First-principles data

Task: estimate the r2SCAN + SOC result for Sr2Ag2TeSF2 [#99].
Answer: SOC-induced valence-band spin splitting 0.00 meV, k-linear spin-splitting coefficient of the valence band 0.11 eV Å, spin-splitting energy ΔE (CB) 0.00 meV and CB spin-splitting coefficient α 0.20 eV Å